[r2SCAN on HSE06 geometries] wurtzite AlN in P63mc, Ca on Al's site next to Sc on Al's site, charge 0, spin 1/2, about C1 symmetry, nucleus: N with 4 Al at 1.85 to 1.90 Å, 2.78 Å from the atom with the most spin (remark: in a test radical the isotropic part was over 25% off the all-electron value): isotropic hyperfine parameter A_iso of ¹⁴N = 5.38 MHz, ¹⁴N dipolar HFCC A_dip (A∥ = A_iso + 2A_dip) = 4.06 MHz